Calculated properties

Compound; Symmetry; Functional; Result
BaInF₅; Immm, orthorhombic; r²SCAN; "C44 4.5 GPa; C55 2.9 GPa; C66 28.7 GPa"
PrCo₂Ge₂; I4/mmm, tetragonal; r²SCAN; "C11 209 GPa; C12 48.6 GPa; C13 79.6 GPa; C33 167 GPa; C44 81.7 GPa; C66 72.5 GPa"
Y₄ZrSi₃; P3̄1m, trigonal; r²SCAN; "C11 164 GPa; C12 51.9 GPa; C13 41.3 GPa; C33 136 GPa; C44 58.3 GPa; C15 4.5 GPa"
BiAuOS; P2₁, monoclinic; r²SCAN; "C44 2.6 GPa; C55 5.1 GPa; C66 22.5 GPa; C15 -1.9 GPa; C25 -2.6 GPa; C35 -2.3 GPa"
Cu2AlS3; Imm2; r²SCAN; "C11 138 GPa; C12 46.9 GPa; C13 76.2 GPa; C22 136 GPa; C23 71.8 GPa; C33 112 GPa"
α-K₂ZnBr₄; -; r2SCAN+rVV10; "C11 23.1 GPa; C12 7.9 GPa; C13 12.3 GPa; C22 24.7 GPa; C23 7.2 GPa; C33 27.8 GPa"
Sc₃HfZn₄; P4/mmm, tetragonal; r²SCAN; "C11 126 GPa; C12 75.6 GPa; C13 73.3 GPa; C33 127 GPa; C44 79.3 GPa; C66 78.8 GPa"
Sr₂Al₂Si₃; C2/m, monoclinic; r²SCAN; "C44 37.8 GPa; C55 39.1 GPa; C66 26.1 GPa; C15 -10.5 GPa; C25 7.8 GPa; C35 -7.9 GPa"
SrNiAl₃; Pnma, orthorhombic; r²SCAN; "C11 114 GPa; C12 34.7 GPa; C13 39.3 GPa; C22 140 GPa; C23 54.6 GPa; C33 135 GPa"
BaHfSi₂O₇; C2, monoclinic; r²SCAN; "C11 304 GPa; C12 80.0 GPa; C13 97.5 GPa; C22 175 GPa; C23 121 GPa; C33 213 GPa"
CaLa7Sc8O24; Pm; r²SCAN; "C11 272 GPa; C12 110 GPa; C13 115 GPa; C22 259 GPa; C23 111 GPa; C33 264 GPa"
BaSc2Ge3O10; P21/m; r²SCAN; C46 14.1 GPa